DFT results

rev-vdW-DF2 predicts that an adsorbed (CH₃)₃CN layer on Mo–N-terminated β-phase Mo₂N(001) (slab area 1.08 × 10⁻¹⁴ cm² per cell) (remark: a forced packing, past saturation) has a work function (4.6 per nm²) of 2.83 eV, a mean Bader charge per adsorbate (4.6 per nm²) of -0.79 e, a work function (5.6 per nm²) of 2.98 eV and a mean Bader charge per adsorbate (5.6 per nm²) of -0.65 e. RPBE on rescaled rev-vdW-DF2 geometries predicts that near-surface H diffusion into the Si-terminated (112) slab of tetragonal MoSi₂ (1.2 hydrogen atoms nm⁻², surface to subsurface (depth ≤ 2.15 Å), most stable site in each region) (remark: not checked against measurements) has an overall barrier (without zero-point energy) of 1.78 eV. GGA-PBEsol gives Pca2_1 Hf₀.₅Zr₀.₅O₂:Y with 6.25% Y on the cation sublattice and 1.56% compensating plus 3.12% uncompensated V_O on the O sublattice (fully relaxed, one Hf₁₅Zr₁₅Y₂O₆₁ special quasirandom structure (SQS), single-domain, x_1 along the long axis and x_3 along P, with P referenced to fluorite) (remark: not checked against measurements) an elastic constant C44 of 78 GPa, an elastic constant C55 of 75 GPa and an elastic constant C66 of 108 GPa. LC-ωPBE-D3(BJ)/SMD//B3LYP-D4 gives the aqueous cleavage of the Si-Si bond of SiH(SiH3)(OH)-SiH3 (a cluster model of silicon) by HF2⁻ (3 further explicit waters, etchant at 1 mol/L, associative path) (remark: this method missed its lab check; the change with temperature is unreliable) a log10 of the Eyring rate per bond in s⁻¹ (80 °C, 1 mol/L of etchant) of -0.7. r2SCAN-D4/SMD//B3LYP-D4 gives the wet-chemical oxidation of the Ge-Ge bond in a GeH₂(GeH₃)-GeH₃ cluster representing germanium by aqueous PAA (peracetic acid) (oxidation in a single elementary step, 1 molar etchant, 3 more waters included explicitly) (remark: this method missed its lab check) a Gibbs energy of the reactant complex relative to the separated reactants (25 °C) of 22.4 kJ/mol, a Gibbs energy of the transition state relative to the separated reactants (2 Ge-O bonds form, Ge-Ge breaks and O-O breaks, 25 °C) of 98.1 kJ/mol and a Gibbs energy of the product complex relative to the separated reactants (25 °C) of -320.5 kJ/mol. PBE0-D3(BJ)//ωB97X-D3(BJ) gives gaseous RuCl3(NH2)⁻ (quartet, anion of: amidotrichlororuthenium) (remark: a ground state's spin is unsure) an electronic energy of the doublet relative to the quartet of 0.19 eV. r2SCAN meta-GGA predicts that an O atom (neighbours Zn at 2.00 Å (which has 4 O), Zn at 2.07 Å (4 O), In at 2.13 Å (3 O), In at 2.22 Å (5 O); 5.96 Å from the defect) at an O vacancy holding one H (charge 0; as H on metal; the missing O was bonded to 4 Zn; nearest metals Zn at 1.7 Å, Zn at 1.8 Å, Zn at 2.3 Å, Zn at 3.2 Å and Zn at 3.4 Å) in amorphous In-Zn oxide (In:Zn = 1:2) (remark: not checked against measurements; a learned potential made the glass; this form is never the stable one in HSE06) has an isotropic ¹⁷O hyperfine coupling of -47.3 MHz, a principal ¹⁷O hyperfine value (smallest in size) of -35.1 MHz, a principal ¹⁷O hyperfine value (middle in size) of -35.6 MHz and a principal ¹⁷O hyperfine value (largest in size) of -71.1 MHz. HSE06 at r2SCAN's lattice gives an interstitial O atom (Oᵢ) in 4H-silicon carbide (P6₃mc) (4H, q = -2, point group C3v) (remark: further local modes may be missing) a mean distance from O to 4 Si neighbours (for the defect's O) of 1.785 Å. HSE06 hybrid DFT gives the polar Pca2₁ phase of ZrO₂ with 12.5 cat.% In and 12.5 cat.% Ta (fully relaxed, single Zr₂₄In₄Ta₄O₆₄ SQS) (remark: not checked against measurements) a calculated band gap (counting any defect levels) of 5.25 eV. ωB97M-V/SMD//B3LYP-D4 predicts that the third transition state in the aqueous cleavage of the Si-Ge bond of Si(GeH3)(OH)2-GeH3 (a cluster model of SiGe) by water (3 further explicit waters, in pure water, associative path; at this point: H transfer) has an intrinsic atomic orbital charge on the central Si of 1.58 e and an intrinsic atomic orbital charge on the leaving Ge of -0.18 e. harmonic transition-state theory on rev-vdW-DF2 gives the reaction CHCHC(O)CHCHC* + O* → CCHCHC(O)CHC* + OH* on Mo(110) (remark: this method missed its lab check on barriers) a log10 of the forward rate constant in s⁻¹ (200 °C, per site at unit coverages) of -2.9, a log10 of the forward rate constant in s⁻¹ (300 °C, per site at unit coverages) of -0.1, a log10 of the forward rate constant in s⁻¹ (400 °C, per site at unit coverages) of 1.8 and a log10 of the backward rate constant in s⁻¹ (300 °C, per site at unit coverages) of 7.7. ωB97X-D3(BJ) predicts that an intermediate of the gas-phase reaction CoCp(CO)2 + Si(CH3)(OSiH3)3 → Co(CH3)(CO)2 + Si(OSiH3)3(cyclo[CHCHCHCHCH]) (singlet, whose only reacting bonds are the old Co-C and the new Co-C; second reactant: a molecular model of a methyl; surface modeled: a low-k organosilicate) has an entropy at 298 K and 1 bar relative to the separated reactants of -201.2 J/(mol K), a Co-Si distance (additional bond between the two reactants) of 2.16 Å, a Co-Si Mayer bond order (additional bond between the two reactants) of 0.82 and a total Hirshfeld charge on the first reactant's atoms of 0.15 e. r2SCAN+rVV10 on rescaled rev-vdW-DF2 geometries gives Br in place of one Al atom 2.1 Å below the Al/Ni-terminated NiAl(110) surface (remark: the same calculation in rev-vdW-DF2 missed its lab check on pure metals) a substitution energy (Br taken from gaseous HBr minus ½ H2, Al returned to solid Al) of 4.83 eV and a segregation energy (from the like site 4.2 Å deep, negative if this site is favored) of -0.12 eV. PBEsol with a finer k-mesh on r2SCAN+rVV10 geometries predicts that a shorted capacitor of tetragonal (P4mm) PbTiO3 (001) between Pt(001) electrodes (13 cation planes thick, ending in TiO2, fcc Pt strained to fit the film, abrupt single-domain model) (remark: the same calculation in r2SCAN+rVV10 missed its lab check; a band edge is near the Fermi level in r2SCAN+rVV10, so carriers may spill into the film; includes any change in the interface's bonding) has a change in the electron barrier on polarization switching (pointing away from the electrode minus toward it) of 0.54 eV. r2SCAN meta-GGA predicts that an O atom (neighbours Ga at 1.89 Å (which has 3 O), Ga at 1.89 Å (4 O), Ga at 1.89 Å (3 O); 2.65 Å from the defect) at an O vacancy holding one H (charge 0; as H on metal; the missing O was bonded to 2 Ga and 1 Zn; nearest metals Zn at 1.9 Å, Ga at 2.0 Å, Ga at 2.5 Å, Ga at 2.7 Å and Ga at 3.2 Å) in amorphous Ga-Zn-O with Ga:Zn = 2:1 (remark: a learned potential made the glass; this form is never the stable one in HSE06) has a net s spin on the atom (in its PAW sphere) of 0.008 electrons and a net p spin on the atom (in its PAW sphere) of 0.083 electrons. r2SCAN-D4/SMD//B3LYP-D4 predicts that the aqueous cleavage of the B-O bond of B(OH)F-OSi(OH)3 (a cluster model of borosilicate glass) by water (helped by H3PO4) (3 further explicit waters, etchant at 1 mol/L, associative path) (remark: this method missed its lab check; the change with temperature is unreliable) has a log10 of the Eyring rate per bond in s⁻¹ (80 °C, 1 mol/L of etchant) of 5.0 and a log10 of the Eyring rate per bond in s⁻¹ (160 °C, 1 mol/L of etchant) of 4.7. r2SCAN on HSE06 geometries predicts that the O self-interstitial (Oᵢ) in hexagonal lanthana (charge -1, spin 1/2, about C2h symmetry, nucleus: La with 8 O at 2.35 to 2.85 Å, 2.65 Å from the atom with the most spin, mean of 4 alike) (remark: this charge is never the stable one) has a net spin on the atom (in its Voronoi cell) of -0.005 electrons. TASK gives near-interface oxygen vacancy in a-HfO₂/a-In₃GaZn₂O₈ (2.9 Å deep in a-In₃GaZn₂O₈, measured from interface 1) (remark: one site in one model; shallow levels aren't counted; includes a wider rearrangement of the stack; a lower structure may be missing) a stable charge with the Fermi level at the VBM of amorphous In3GaZn2O8 of 2 e and a stable charge with the Fermi level at the CBM of amorphous In3GaZn2O8 of 0.00 e. PW6B95-D3(BJ)//ωB97X-D3(BJ) predicts that the gas-phase ligand exchange Zn(C2H5)2 + AlI3 → Zn(C2H5)I + Al(C2H5)I2 (remark: not checked against measurements) has a reaction enthalpy at 298 K of -52.7 kJ/mol. r2SCAN meta-GGA predicts that a Ga atom (bonded to 4 O; to 5 O without the defect; 2.13 Å from the defect) at an O vacancy holding one H (charge +1; as H on metal; the missing O was bonded to 1 In, 2 Ga and 1 Zn; nearest metals Ga at 1.8 Å, Ga at 2.1 Å, In at 2.2 Å, Zn at 2.4 Å and Zn at 3.6 Å) in amorphous multicomponent oxide with In, Ga and Zn cations in a mole ratio of 1:2:1 (remark: such values missed their lab check; a learned potential made the glass) has a quadrupole coupling C_Q of ⁷¹Ga of 22.2 MHz and a field-gradient asymmetry η of 0.83. r2SCAN ΔSCF on r2SCAN+rVV10 geometries predicts that a C atom (bonded to H and 2 N; C-N 1.34 Å) of intact adsorbed 1,2,4-triazole on (0001) face of ruthenium with 25% of its hcp hollows filled by oxygen in a 2×2 superstructure (surface coverage 0.99 nm⁻²) (remark: its lab check passed, but had no case like this) has a core-level C 1s binding energy (from the Fermi level, calibrated to one measured line) of 285.56 eV. PBE0-D3(BJ) on r2SCAN+rVV10 geometries predicts that one Kr atom in amorphous Al₂O₃ network (at the bottleneck of one simulation cell, within a ring of 5 Al and 5 O, centered 1.26 Å from the nearest atom of the unperturbed glass, shortest contact Kr···O 2.41 Å) (remark: not checked against measurements; a learned potential made the glass; bonds of the glass change) has a barrier to permeation (highest point of the easiest path through the glass, relative to the free gas) of 5.83 eV and a barrier to diffusion (highest point of the easiest path through the glass, relative to the lowest site) of 4.23 eV. HSE06 hybrid DFT predicts that an O vacancy with added 2 H near the interface of amorphous Al2O3 on amorphous InGa3Zn2O8 (2.6 Å into the amorphous InGa3Zn2O8 from interface 1) (remark: one site in one model; the glass itself may hold the carrier; the passivant doesn't stay bonded at the defect; includes a wider rearrangement of the stack; an unsure charge correction; its depth differs with its charge; this method missed its lab check) has a transition level above valence band of amorphous InGa3Zn2O8 (+4/+2) of 2.40 eV. rev-vdW-DF2 gives the band of the bend of OH bonded to Si (the 3rd highest in wavenumber of 3 such; 2 modes per cell) at the reacting site after the step Hf-O-H* + ZrCl4 → Hf-O-ZrCl3* + HCl (earlier: HfCl4 binds at O-H and loses Cl as HCl, then H2O replaces the grafted group's Cl with OH, releasing HCl (three times)) on SiO₂(101) (α-cristobalite, 4.9 single silanols/nm²) (computational cell 1.6 nm² in area) (remark: such values missed their lab check in r2SCAN+rVV10; the product may have lower forms; less sure, as it couples to atoms that were held) a harmonic wavenumber (intensity-weighted mean) of 859 cm-1. r2SCAN+rVV10 predicts that an inhibitor layer of diethyl sulfide (bound by Et2S → C2H5S* + C2H5*) on bare TiN(100) (1.78 nm² cell) (remark: this method missed its lab check on layers' densities and losses) has a saturation coverage (until sites run out or further molecules gain over 0.5 eV less than the first) of 2.2 molecules per nm². scalar-relativistic Hartree-Fock gives an isolated system of one neutral sodium atom and one neutral lutetium atom (state: lowest found, energy reference: free atoms) (remark: not checked against measurements) an interaction energy (2 Å apart) of 3.424 eV, an interaction energy (2.2 Å apart) of 2.023 eV, an interaction energy (2.4 Å apart) of 1.192 eV, an interaction energy (2.6 Å apart) of 0.703 eV, an interaction energy (2.8 Å apart) of 0.386 eV and an interaction energy (3 Å apart) of 0.125 eV. r2SCAN meta-GGA predicts that an In atom (bonded to 4 O; to 5 O without the defect; 2.66 Å from the defect) at an O vacancy (charge 0; the missing O was bonded to 4 In; nearest metals In at 1.9 Å, In at 2.2 Å, In at 2.6 Å, In at 2.7 Å and Zn at 3.2 Å) in amorphous In-Ga-Zn oxide (In:Ga:Zn = 2:1:1) (remark: such values missed their lab check, which had only other elements; a learned potential made the glass) has a quadrupole coupling C_Q of ¹¹⁵In of -236 MHz and a field-gradient asymmetry η of 0.81. transition-state theory on optB88-vdW//r2SCAN+rVV10 predicts that the reaction HfCp(NMe2)3 → Hf(NMe2)3* + C5H5* (HfCp(NMe2)3 = (cyclopentadienyl)tris(dimethylamido)hafnium) on bare Cu(111) (0.88 nm² cell, gas at 10 Pa) (remark: r2SCAN+rVV10 missed its lab check on sticking probabilities; a lower path may exist; crowded by its periodic images; the product can fall back, so it assumes a further step that takes 1 s; with estimated vibrations) has a log10 of the net rate per site in s⁻¹, ignoring competing reactions (150 °C) of -6.7, a log10 of the net rate per site in s⁻¹, ignoring competing reactions (250 °C) of -6.5, a log10 of the net rate per site in s⁻¹, ignoring competing reactions (350 °C) of -6.6 and a log10 of the net rate per site in s⁻¹, ignoring competing reactions (450 °C) of -7.7. a collision-limit estimate on ωB97M(2)//PBE0-D3(BJ) with Lindemann falloff predicts that the gas-phase reaction CH2CHCHCCH2 → CH2CHCCCH2 + H (remark: not checked against measurements) has a log10 of an upper bound on the rate constant in s⁻¹ (300 °C, in 100 Pa of N2) of -15.9. r2SCAN+rVV10 gives the reaction SiH2* → Si* + H2(g) (elimination from an adsorbed fragment; the group's H leaves with one of its own H atoms) bridging the two atoms of one dimer (Ge and Ge) on 2×1-reconstructed Ge(001), otherwise H-terminated (slab model with a 2.56 nm² lateral cell) (remark: the saddle covers only part of the step) a zero-point correction to the activation barrier of -0.07 eV. CCSD(T)//ωB97X-D3(BJ) gives gaseous GeBrI (name: bromoiodogermylene) (remark: not checked against measurements) an adiabatic ionization energy of 9.25 eV and an adiabatic electron affinity of 1.78 eV. ωB97M-V//ωB97X-D3(BJ) gives gaseous Rh(OH)2 (name: dihydroxorhodium) a change in the anion's energy on relaxing from the neutral's geometry of -0.19 eV.